crystal & case & method & remark & result \\
\hline
antiparallel bilayer of GaSe-type AlSe on GaSe in AbbA CbbC stacking & stacking listed bottom to top, anions in uppercase, layers strained to a common in-plane lattice constant & r²SCAN+rVV10 & not checked against measurements & energy relative to AbbA BaaB stacking 2.54 meV per unit cell; interlayer spacing between the facing atomic planes 3.338 Å; electrostatic potential step (vacuum above minus below) 44.4 mV; interlayer shear mode of rigid layers 13.4 cm-1; interlayer breathing mode of rigid layers 25.4 cm-1; electron transfer from the lower layer to the upper -1.07 ×10¹² cm⁻² \\
bilayer of GaSe-type Ga2SSe (S-Ga-Ga-Se from the bottom) on GaSe with its upper layer shifted 5/6 of the cell's long diagonal from AbbA AccA stacking & sites lettered from the bottom, anions in capitals, strained to a common lattice, AbbA BaaB is at 1/3 & r²SCAN+rVV10 & not checked against measurements & energy relative to AbbA BaaB stacking 42.83 meV per unit cell; interlayer spacing between the facing atomic planes 3.620 Å; electrostatic potential step (vacuum above minus below) 228.6 mV \\
bilayer of GaSe-type GaInSe2 (Se-Ga-In-Se from the bottom) on GaSe-type GaInSe2 (Se-In-Ga-Se from the bottom) midway between AbbA BaaB and AbbA CbbC stacking & stacking notation starts at the bottom, capitals mark anions & HSE06-D3(BJ) on r²SCAN+rVV10 geometries & not checked against measurements; sensitive to the layer spacing, which this method didn't relax & energy relative to AbbA BaaB stacking 19.66 meV per unit cell \\
a bilayer of GaSe-type In2SSe (S-In-In-Se from the bottom) on GaSe-type In2SSe (Se-In-In-S from the bottom) midway between AbbA BaaB and AbbA CbbC stacking & sites lettered from the bottom, anions in capitals & HSE06-D3(BJ) on r²SCAN+rVV10 geometries & not checked against measurements; sensitive to the layer spacing, which this method didn't relax & energy relative to AbbA BaaB stacking 29.47 meV per unit cell \\
bilayer of GaSe-type GaInTe2 (Te-In-Ga-Te from the bottom) on GaSe-type GaInTe2 (Te-Ga-In-Te from the bottom) with its upper layer shifted 7/12 of the cell's long diagonal from AbbA AccA stacking & sites lettered from the bottom, anions in capitals, AbbA BaaB is at 1/3 & r²SCAN+rVV10 & not checked against measurements & energy relative to AbbA BaaB stacking 14.27 meV per unit cell; interlayer spacing between the facing atomic planes 3.516 Å \\
bilayer of GaSe-type Ga2SSe (Se-Ga-Ga-S from the bottom) on GaSe-type Ga2SSe (S-Ga-Ga-Se from the bottom) in AbbA AccA stacking & stacking notation starts at the bottom, capitals mark anions & HSE06-D3(BJ) on r²SCAN+rVV10 geometries & not checked against measurements; sensitive to the layer spacing, which this method didn't relax & energy relative to AbbA BaaB stacking 96.96 meV per unit cell \\
bilayer of GaSe-type In2SeTe (Te-In-In-Se from the bottom) on GaSe-type In2SeTe (Se-In-In-Te from the bottom) in AbbA AccA stacking & stacking notation starts at the bottom, capitals mark anions & rev-vdW-DF2 & not checked against measurements; sensitive to the choice of valence shells & energy relative to AbbA BaaB stacking 97.35 meV per unit cell; interlayer spacing between the facing atomic planes 4.101 Å \\